Simulation summary

formula & space group & theory & remark & mixing energy relative to Sr$_{3}$V$_{2}$O$_{8}$ and Sr$_{3}$P$_{2}$O$_{8}$ in the R$\bar{3}$m structure [meV atom⁻¹] \\
\hline
rhombohedral Sr$_{3}$VPO$_{8}$ & R3m, no. 160 & optB88-vdW & doubtful: it includes the strain energy of another functional's geometry & 10.46 \\